1. an O vacancy holding one H in amorphous In-W-Zn oxide (In:W:Zn = 3:1:2), charge -1, with H bonded to Zn at 1.81 Å, In at 1.94 Å, and 2.48 Å from the nearest O: r2SCAN meta-GGA (remark: a learned potential made the glass; this method's wavenumbers just missed their lab check) harmonic ν_max of H 1145 cm⁻¹, Bader atomic charge of H -0.47 e